DFT results

According to r²SCAN-D4/SMD//B3LYP-D4 with 12 explicit outer waters, the aqueous equilibrium [Au(C3H4N2)(H2O)]⁺ ⇌ [Au(C3H4N2)(OH)] + H⁺ (ligand, in any protonation state: pyrazole) (remark: the same calculation in ωB97M-V/SMD missed its lab check; the method's mean absolute error on like measurements is 2.6 log units) has a pKa at 25 °C of 4.0.
At the r²SCAN-D4/SMD//B3LYP-D4 with no outer waters and a literature proton hydration energy level, the aqueous-phase deprotonation step [Ca(C4H4O6)(H2O)5] → [Ca(C4H4O6)(OH)(H2O)4]⁻ + H⁺ (ligand, in any protonation state: L-tartrate) (remark: the same calculation in ωB97M-V/SMD missed its lab check; the method's mean absolute error on like measurements is 4.0 log units) shows a pKa at 25 °C of 15.7.
At the r²SCAN-D4/SMD//B3LYP-D4 with 12 explicit outer waters level, the acid dissociation [Mg(C6H4O2)(H2O)4] ⇌ [Mg(C6H4O2)(OH)(H2O)2]⁻ + H2O + H⁺ in aqueous solution (ligand, in any protonation state: catecholate) (remark: the same calculation in ωB97M-V/SMD missed its lab check; the method's mean absolute error on like measurements is 2.6 log units) shows a pKa at 25 °C of 11.2.
At the LC-ωPBE-D3(BJ)/SMD//B3LYP-D4 with no outer waters and a literature proton hydration energy level, the reaction [Fe(C2H3N3)2(H2O)4]³⁺ ⇌ [Fe(C2H3N3)2(OH)(H2O)3]²⁺ + H⁺ in aqueous solution (ligand, in any protonation state: 1,2,4-triazole) (remark: the same calculation in ωB97M-V/SMD missed its lab check; the method's mean absolute error on like measurements is 4.1 log units) shows a pKa at 25 °C of -6.1.
At the LC-ωPBE-D3(BJ)/SMD//B3LYP-D4 with no outer waters and a literature proton hydration energy level, the acid dissociation [Co(C2H3O2)(H2O)5]²⁺ ⇌ [Co(C2H3O2)(OH)(H2O)4]⁺ + H⁺ in water (ligand, in any protonation state: acetate) (remark: the same calculation in ωB97M-V/SMD missed its lab check; the method's mean absolute error on like measurements is 4.1 log units) shows a pKa at 25 °C of -0.4.
According to LC-ωPBE-D3(BJ)/SMD//B3LYP-D4 with no outer waters and a literature proton hydration energy, [Ca(C2O4)(H2O)6](aq) + H2O ⇌ [Ca(C2O4)(OH)(H2O)6]⁻(aq) + H⁺(aq) (ligand, in any protonation state: oxalate) (remark: the same calculation in ωB97M-V/SMD missed its lab check; the method's mean absolute error on like measurements is 4.1 log units) has a pKa at 25 °C of 22.5.
According to PBE0-D3(BJ)/SMD//B3LYP-D4 with 12 explicit outer waters, the aqueous equilibrium [Sc(NO3)(H2O)5]²⁺ ⇌ [Sc(NO3)(OH)(H2O)4]⁺ + H⁺ (ligand, in any protonation state: nitrate) (remark: the same calculation in ωB97M-V/SMD missed its lab check; the method's mean absolute error on like measurements is 2.2 log units; a species may have a lower form) has a pKa at 25 °C of 4.0.
According to r²SCAN-D4/SMD//B3LYP-D4 with no outer waters and a literature proton hydration energy, the loss of H⁺ from [AsO2(C2H3O2)(OH)]⁻ to give [AsO3(C2H3O2)]²⁻ in aqueous solution (ligand, in any protonation state: acetate) (remark: the same calculation in ωB97M-V/SMD missed its lab check; the method's mean absolute error on like measurements is 4.0 log units) has a pKa at 25 °C of 12.7.
According to PBE0-D3(BJ)/SMD//B3LYP-D4 with no outer waters and a literature proton hydration energy, the aqueous equilibrium [Cu(C10H13N2O8)(H2O)]²⁻ ⇌ [Cu(C10H12N2O8)(H2O)]³⁻ + H⁺ (ligand, in any protonation state: ethylenediaminetetraacetate) (remark: the same calculation in ωB97M-V/SMD missed its lab check; the method's mean absolute error on like measurements is 4.1 log units) has a pKa at 25 °C of 12.2.
At the LC-ωPBE-D3(BJ)/SMD//B3LYP-D4 with no outer waters and a literature proton hydration energy level, the reaction [Hf(C2O4)(H2O)6]²⁺ ⇌ [Hf(C2O4)(OH)(H2O)4]⁺ + H2O + H⁺ in aqueous solution (ligand, in any protonation state: oxalate) (remark: the same calculation in ωB97M-V/SMD missed its lab check; the method's mean absolute error on like measurements is 4.1 log units) shows a pKa at 25 °C of -3.4.
At the ωB97M-V/SMD//B3LYP-D4 with no outer waters and a literature proton hydration energy level, the aqueous equilibrium [Ce(C3H3O4)(H2O)7]³⁺ ⇌ [Ce(C3H3O4)(OH)(H2O)6]²⁺ + H⁺ (ligand, in any protonation state: malonate) (remark: this method missed its lab check; the method's mean absolute error on like measurements is 4.1 log units) shows a pKa at 25 °C of -7.2 and a standard Gibbs energy of reaction at 25 °C of -41.3 kJ/mol.
According to ωB97M-V/SMD//B3LYP-D4 with no outer waters and a literature proton hydration energy, the reaction [Hf(C4H4O6)(H2O)6]²⁺ ⇌ [Hf(C4H3O6)(H2O)5]⁺ + H2O + H⁺ in aqueous solution (ligand, in any protonation state: L-tartrate) (remark: this method missed its lab check; the method's mean absolute error on like measurements is 4.1 log units) has a pKa at 25 °C of -5.5 and a standard Gibbs energy of reaction at 25 °C of -31.6 kJ/mol.
At the r²SCAN-D4/SMD//B3LYP-D4 with 12 explicit outer waters level, the reaction [Ce(C2H6O7P2)(H2O)7]²⁺ ⇌ [Ce(C2H6O7P2)(OH)(H2O)5]⁺ + H2O + H⁺ in aqueous solution (ligand, in any protonation state: 1-hydroxyethane-1,1-diphosphonate) (remark: the same calculation in ωB97M-V/SMD missed its lab check; the method's mean absolute error on like measurements is 2.6 log units) shows a pKa at 25 °C of 2.6.
At the r²SCAN-D4/SMD//B3LYP-D4 with no outer waters and a literature proton hydration energy level, the aqueous-phase deprotonation step [Mg(C2H6O7P2)(H2O)4] → [Mg(C2H5O7P2)(H2O)4]⁻ + H⁺ (ligand, in any protonation state: 1-hydroxyethane-1,1-diphosphonate) (remark: the same calculation in ωB97M-V/SMD missed its lab check; the method's mean absolute error on like measurements is 4.0 log units) shows a pKa at 25 °C of 6.1.
At the PBE0-D3(BJ)/SMD//B3LYP-D4 with 12 explicit outer waters level, the reaction [Mg(C2H3O2)(H2O)5]⁺(aq) ⇌ [Mg(C2H3O2)(OH)(H2O)4](aq) + H⁺(aq) (ligand, in any protonation state: acetate) (remark: the same calculation in ωB97M-V/SMD missed its lab check; the method's mean absolute error on like measurements is 2.2 log units) shows a pKa at 25 °C of 9.0.
At the ωB97M-V/C-PCM//B3LYP-D4 with no outer waters and a literature proton hydration energy level, the formation of [Hg(C6H5N3)(OH)(H2O)2]⁺(aq) from [Hg(C6H5N3)(H2O)5]²⁺(aq) with release of H⁺ and 2 H2O into solution (ligand, in any protonation state: benzotriazole) (remark: the same calculation in ωB97M-V/SMD missed its lab check) shows a pKa at 25 °C of -4.7.
According to ωB97M-V/SMD//B3LYP-D4 with 12 explicit outer waters, the loss of H⁺ from [Mn(C2H5O7P2)(H2O)4]⁻ to give [Mn(C2H4O7P2)(H2O)4]²⁻ in aqueous solution (ligand, in any protonation state: 1-hydroxyethane-1,1-diphosphonate) (remark: this method missed its lab check; the method's mean absolute error on like measurements is 1.6 log units) has a pKa at 25 °C of 4.2 and a standard Gibbs energy of reaction at 25 °C of 24.0 kJ/mol.
At the ωB97M-V/C-PCM//B3LYP-D4 with no outer waters and a literature proton hydration energy level, the aqueous-phase deprotonation step [Ca(C6H6O7)(H2O)5] → [Ca(C6H5O7)(H2O)5]⁻ + H⁺ (ligand, in any protonation state: citrate) (remark: the same calculation in ωB97M-V/SMD missed its lab check) shows a pKa at 25 °C of 6.7.
According to ωB97M-V/SMD//B3LYP-D4 with 12 explicit outer waters, the aqueous equilibrium [Pd(C2H7NO)(H2O)2]²⁺ ⇌ [Pd(C2H6NO)(H2O)2]⁺ + H⁺ (ligand, in any protonation state: ethanolamine) (remark: this method missed its lab check; the method's mean absolute error on like measurements is 1.6 log units) has a pKa at 25 °C of 0.6 and a standard Gibbs energy of reaction at 25 °C of 3.4 kJ/mol.
According to ωB97M-V/SMD//B3LYP-D4 with 12 explicit outer waters, the acid dissociation [Ce(C2HO4)(H2O)7]²⁺ ⇌ [Ce(C2O4)(H2O)7]⁺ + H⁺ in water (ligand, in any protonation state: oxalate) (remark: this method missed its lab check; the method's mean absolute error on like measurements is 1.6 log units) has a pKa at 25 °C of 0.5 and a standard Gibbs energy of reaction at 25 °C of 3.1 kJ/mol.
According to LC-ωPBE-D3(BJ)/SMD//B3LYP-D4 with no outer waters and a literature proton hydration energy, the aqueous equilibrium [TiO(H3SiO4)2(H2O)3] ⇌ [Ti(H3SiO4)2(OH)3(H2O)]⁻ + H⁺ (ligand, in any protonation state: silicate) (remark: the same calculation in ωB97M-V/SMD missed its lab check; the method's mean absolute error on like measurements is 4.1 log units) has a pKa at 25 °C of 7.7.
According to r²SCAN-D4/SMD//B3LYP-D4 with no outer waters and a literature proton hydration energy, the aqueous-phase deprotonation step [WO2(C3H3O4)2(H2O)] → [WO2(C3H3O4)2(OH)]⁻ + H⁺ (ligand, in any protonation state: malonate) (remark: the same calculation in ωB97M-V/SMD missed its lab check; the method's mean absolute error on like measurements is 4.0 log units) has a pKa at 25 °C of -6.5.
According to ωB97M-V/C-PCM//B3LYP-D4 with no outer waters and a literature proton hydration energy, the aqueous-phase deprotonation step [Sn(C6H6O7)(H2O)] → [Sn(C6H5O7)(H2O)]⁻ + H⁺ (ligand, in any protonation state: citrate) (remark: the same calculation in ωB97M-V/SMD missed its lab check) has a pKa at 25 °C of -1.2.
According to PBE0-D3(BJ)/SMD//B3LYP-D4 with 12 explicit outer waters, the aqueous equilibrium [Ba(OH)(H2O)7]⁺ ⇌ [Ba(OH)2(H2O)6] + H⁺ (remark: the same calculation in ωB97M-V/SMD missed its lab check; the method's mean absolute error on like measurements is 2.2 log units) has a pKa at 25 °C of 14.7.